Calculated properties

| formula | symmetry | method | average phonon frequency of the Zn atoms [cm^-1] | average phonon frequency of the Ta atoms [cm^-1] | average phonon frequency of the O atoms [cm^-1] |
|---|---|---|---|---|---|
| Zn₃Ta₂O₈ | #15 | r²SCAN | 186 | 175 | 464 |